Calculated properties

## monoclinic HfO2 [P21/c], Sc on Hf's site next to Zr on Hf's site, charge 0, spin 1/2, about C1 symmetry, nucleus: Hf with 7 O at 2.03 to 2.21 Å, 2.14 Å from the atom with the most spin
DD-PBE0 on HSE06 geometries results
net spin on the atom (in its Voronoi cell): -0.013 electrons

## 3C-SiC, Au_Si, 3C polytype, charge +2, spin 1/2, about C3v symmetry, nucleus: Si with 4 C at 1.87 to 1.88 Å, 1.88 Å from the atom with the most spin, mean of 3 alike
HSE results
net spin on the atom (in its Voronoi cell): 0.006 electrons
net s spin on the atom (in its PAW sphere): -0.002 electrons
net p spin on the atom (in its PAW sphere): -0.005 electrons
net d spin on the atom (in its PAW sphere): 0.008 electrons

## A-type La₂O₃, Sb_La, charge -1, spin 1/2, about Cs symmetry, nucleus: La with 7 O at 2.36 to 2.79 Å, 3.48 Å from the atom with the most spin, mean of 2 alike
HSE results
remark: this charge is never the stable one
net spin on the atom (in its Voronoi cell): 0.037 electrons
net p spin on the atom (in its PAW sphere): 0.002 electrons
net d spin on the atom (in its PAW sphere): 0.009 electrons
net f spin on the atom (in its PAW sphere): 0.005 electrons

## diamond-cubic Ge, Au_Ge, at the measured lattice, charge 0, spin 1/2, about Cs symmetry, nucleus: Ge with 4 Ge at 2.44 to 2.45 Å, 4.0 Å from the atom with the most spin, mean of 2 alike
DD-PBE0 on HSE06 geometries results
remark: sensitive to the k-mesh
net spin on the atom (in its Voronoi cell): 0.015 electrons

## zinc-blende GaP [F-43m, no. 216], Au_Ga, charge -1, spin 1/2, about Cs symmetry, nucleus: P with 4 Ga at 2.36 to 2.38 Å, 3.85 Å from the atom with the most spin, mean of 2 alike
PBEsol on HSE06 geometries results
net spin on the atom (in its Voronoi cell): 0.034 electrons

## monoclinic ZrO₂ [P2₁/c, no. 14], nearest-neighbor N_O–Ta_Zr pair, charge -1, spin 1/2, on the O site with 4 Zr at a mean 2.21 Å, about C1 symmetry, nucleus: Zr with 7 O at 2.05 to 2.29 Å, 3.48 Å from the atom with the most spin
PBEsol on HSE06 geometries results
net spin on the atom (in its Voronoi cell): 0.014 electrons

## diamond cubic Si [Fd-3m], Pt on Si's site next to Se on Si's site, charge 0, spin 1, about C3v symmetry, nucleus: Pt with 3 Si at 2.31 to 2.32 Å and 1 Se at 2.50 Å, part of the defect and with the most spin
HSE results
remark: the ground state is unsure; sensitive to the k-mesh
net spin on the atom (in its Voronoi cell): 0.501 electrons
net s spin on the atom (in its PAW sphere): -0.003 electrons
net p spin on the atom (in its PAW sphere): 0.055 electrons
net d spin on the atom (in its PAW sphere): 0.150 electrons

## wurtzite GaN [P63mc], Cd on Ga's site next to S on N's site, charge +1, spin 1/2, about C1 symmetry, nucleus: Cd with 3 N at 2.10 to 2.21 Å and 1 S at 2.40 Å, part of the defect, 2.21 Å from the atom with the most spin
HSE results
net spin on the atom (in its Voronoi cell): 0.037 electrons
net s spin on the atom (in its PAW sphere): -0.016 electrons
net p spin on the atom (in its PAW sphere): 0.026 electrons
net d spin on the atom (in its PAW sphere): 0.038 electrons
net f spin on the atom (in its PAW sphere): 0.002 electrons

## tetragonal SrTiO₃, Ag_Ti, charge 0, spin 1/2, about C1 symmetry, nucleus: Ti with 6 O at 1.87 to 2.05 Å, 3.96 Å from the atom with the most spin, mean of 2 alike
DD-PBE0 on HSE06 geometries results
remark: this charge is never the stable one; some of the distortion may be the host's own
net spin on the atom (in its Voronoi cell): 0.021 electrons

## zircon-type HfSiO₄, Mn_Hf, charge +1, spin 2, about Cs symmetry, nucleus: O with 1 Si at 1.64 Å, 1 Mn at 1.89 Å and 1 Hf at 2.19 Å, 1.89 Å from the atom with the most spin, mean of 2 alike
r²SCAN on HSE06 geometries results
remark: the ground state is unsure
net spin on the atom (in its Voronoi cell): -0.023 electrons

## theta-Al₂O₃, nearest-neighbor F_O–Hᵢ pair, charge -1, spin 1/2, on the O site with 3 Al at a mean 1.83 Å, about C1 symmetry, nucleus: F with 3 Al at 1.88 to 2.02 Å and 1 H at 2.05 Å, part of the defect, 1.93 Å from the atom with the most spin
HSE results
remark: this charge is never the stable one
net spin on the atom (in its Voronoi cell): 0.066 electrons
net s spin on the atom (in its PAW sphere): 0.008 electrons
net p spin on the atom (in its PAW sphere): 0.018 electrons

## hafnium zirconium oxide (HfZrO₄) [Pc, no. 7], W_Hf, polar orthorhombic phase, Hf and Zr in alternate (001) planes, charge -2, spin 1, about C1 symmetry, nucleus: O with 2 Zr at 2.12 to 2.24 Å, 1 W at 2.18 Å and 1 Hf at 2.24 Å, 2.18 Å from the atom with the most spin
r²SCAN on HSE06 geometries results
remark: this charge is never the stable one
net spin on the atom (in its Voronoi cell): 0.078 electrons

## α-quartz SiO₂, Os_Si, charge -1, spin 3/2, about C2 symmetry, nucleus: Si with 4 O at 1.60 to 1.62 Å, 3.03 Å from the atom with the most spin, mean of 2 alike
HSE results
net spin on the atom (in its Voronoi cell): 0.007 electrons
net s spin on the atom (in its PAW sphere): 0.001 electrons
net p spin on the atom (in its PAW sphere): 0.003 electrons
net d spin on the atom (in its PAW sphere): 0.003 electrons

## zinc-blende GaAs [F-43m], Si on As's site next to a vacancy of Ga, charge -1, spin 1/2, about Cs symmetry, nucleus: Ga with 4 As at 2.45 to 2.48 Å, 6.04 Å from the atom with the most spin, mean of 2 alike
HSE results
remark: this charge is never the stable one
net spin on the atom (in its Voronoi cell): 0.016 electrons
net s spin on the atom (in its PAW sphere): 0.004 electrons
net p spin on the atom (in its PAW sphere): 0.010 electrons
net d spin on the atom (in its PAW sphere): 0.001 electrons

## bixbyite Y₂O₃, nearest-neighbor Al_Y–Hf_Y pair, charge 0, spin 1/2, on the Y site with 6 O at a mean 2.28 Å and the Y site with 6 O at a mean 2.28 Å, about C1 symmetry, nucleus: Y with 6 O at 2.24 to 2.38 Å, 3.79 Å from the atom with the most spin
HSE results
net spin on the atom (in its Voronoi cell): 0.111 electrons
net s spin on the atom (in its PAW sphere): 0.004 electrons
net p spin on the atom (in its PAW sphere): 0.016 electrons
net d spin on the atom (in its PAW sphere): 0.049 electrons
net f spin on the atom (in its PAW sphere): 0.004 electrons

## zinc-blende InP [F-43m], S on P's site next to a vacancy of P, charge +1, spin 1/2, about C1 symmetry, nucleus: P with 4 In at 2.54 to 2.58 Å, 6.43 Å from the atom with the most spin
PBEsol on HSE06 geometries results
remark: this charge is never the stable one
net spin on the atom (in its Voronoi cell): 0.049 electrons

## rutile SnO₂ [P4₂/mnm, no. 136], nearest-neighbor N_O–Zn_Sn pair, charge -2, spin 1/2, about C2v symmetry, nucleus: Sn with 5 O at 2.07 to 2.10 Å and 1 N at 2.08 Å, 2.08 Å from the atom with the most spin, mean of 2 alike
DD-PBE0 on HSE06 geometries results
net spin on the atom (in its Voronoi cell): -0.004 electrons

## wurtzite AlN [P6₃mc, no. 186], nearest-neighbor Ca_Al–V_N pair, charge +1, spin 1/2, about Cs symmetry, nucleus: Al with 4 N at 1.87 to 1.93 Å, 2.97 Å from the atom with the most spin, mean of 2 alike
HSE results
net spin on the atom (in its Voronoi cell): 0.003 electrons
net s spin on the atom (in its PAW sphere): 0.001 electrons
net p spin on the atom (in its PAW sphere): 0.001 electrons